According to DFT (PBEsol), Cd2SeS (P-4m2, no. 115) (superlattice with 1/1 periodicity) (remark: doubtful) has a lattice thermal conductivity at 300 K, averaged over x, y and z of 9.735 W m⁻¹ K⁻¹ and an average lattice thermal conductivity of the isotopically pure crystal at 300 K of 10.05 W m⁻¹ K⁻¹.

According to MACE-MPA-0 (machine-learned potential), Pd2CuZn6 (P-62m, no. 189) has a frequency of the lowest Γ-point optical mode (negative values denote imaginary frequencies) of 26.91 cm-1.

In the lab, Bi2Se3 (R-3m) shows a = 4.14, c = 28.7 Å (tetradymite, 298 K) and a density of 7.702 g/cm³ (293 K). According to r²SCAN+D3(BJ), rhombohedral Bi2Se3 (R-3m, no. 166) has a unit-cell parameter a of 4.142 Å, a unit-cell parameter c of 29.27 Å, a density of 7.500 g/cm³, a mean NN distance of 2.896 Å, a smallest first-neighbour distance of bismuth of 2.851 Å and a longest Bi–X distance (X = first-shell neighbor) of 3.075 Å.

At the LDA+SOC level, SrPdF6 (R-3, no. 148) (remark: doubtful: it includes the strain energy of another functional's geometry) shows a ΔH_f of -2.52 eV atom⁻¹.

At the HSEsol level, ZrInSeS (R3m, no. 160) shows a DOS near E_F (about ±0.2 eV) of 0.411 states/eV per atom and a Fermi-surface average of v_F of 5.399 10⁵ m/s.

At the r²SCAN+D3(BJ)-ATM+SOC level, ZrIrCu (Cmcm, no. 63) (at 5 GPa) shows a DOS near E_F (about ±0.2 eV) of 0.533 states/eV per atom.

At the DFT (PBEsol) level, BaSr2CoSi2O8 (P-3m1, no. 164) shows a G_VRH of 48.56 GPa, a polycrystalline Young's modulus (Hill) of 126.3 GPa, a c11 of 176.6 GPa, a c12 of 78.27 GPa, a c13 of 53.15 GPa and a c33 of 231.4 GPa.

At the DFT (PBEsol) level, MgBiSe2Br (C2/m, no. 12) shows a G_VRH of 20.55 GPa, a polycrystalline Young's modulus (Hill) of 51.59 GPa, a Voigt-Reuss-Hill Poisson ratio ν_VRH of 0.255, a longitudinal acoustic velocity (polycrystalline average) of 3.211 km/s and a transverse elastic wave velocity in the polycrystal of 1.841 km/s.

According to hybrid DFT (HSE06), Pt3Ag (C2/m, no. 12) has a DOS near E_F (about ±0.4 eV) of 0.724 states/eV per atom.

According to DFT-LDA, Zn2ScGa3O8 (R-3m, no. 166) has a ΔH_f of -2.33 eV atom⁻¹.

According to hybrid DFT (HSE06), Nb5VMo2 (C2, no. 5) has a frequency of the lowest Γ-point optical mode (negative values denote imaginary frequencies) of 148.4 cm-1.

At the hybrid DFT (HSE06) level, Sn2TiS6 (C2/m, no. 12) shows a calculated E_g of 0.86 eV.

At the hybrid DFT (HSE06) level, Y2AgSi (Amm2) shows a volume of 23.9 Å3/atom.

According to mBEEF, AuPd2Sn (I-4m2, no. 119) (remark: doubtful: it includes the strain energy of another functional's geometry) has a ΔH_f of -0.39 eV atom⁻¹.

According to DFT (r2SCAN), Sr3BAsO3 (P6_3/mmc, no. 194) (remark: doubtful) has a hole effective mass m_h* harmonically averaged over directions of 1.132 m_e.

According to DFT (PBEsol), Hf2Ti4C3N (C2, no. 5) has a bulk modulus K of 193 GPa.